RPBE on r2SCAN geometries gives one impact of a neutral 25 eV Ar atom on initially bare Si(100), with buckled dimers (p(2×2)), after adding 10.2 Cl per nm² (incident along the normal, on a line that passes 1.55 Å from Cl 0.7 Å below the top and 1.81 Å from Cl 1.9 Å below the top, slab at 0 K) (remark: not checked against measurements; one trajectory, not a mean) a permanent energy change of the relaxed substrate and any sputtered or scattered species at rest, referenced to the unbombarded substrate and free projectile of 2.31 eV.